Calculated properties

1. orthorhombic potassium copper arsenide K₂CuAs (space group Cmcm): HSE06 hybrid DFT calculated band gap 1.9 eV
2. orthorhombic La-Co-Ni compound La₈CoNi₂ (space group Pbcm), double counting: fixed, bands: r2scan, kelvin: 600: r2SCAN+DMFT at 600 K with a fixed double counting, paramagnetic energy gap from paramagnetic DMFT 0.0 eV, effective mass enhancement from dynamical mean-field theory 1.00, Sommerfeld parameter γ per f.u. in dynamical mean-field theory (DMFT) 23.7 mJ/(mol K²), maximum persistent local moment μ_loc (one Cartesian component, paramagnetic DMFT) 0.08 Bohr magnetons, largest instantaneous local magnetic moment along one axis from DMFT 1.40 Bohr magnetons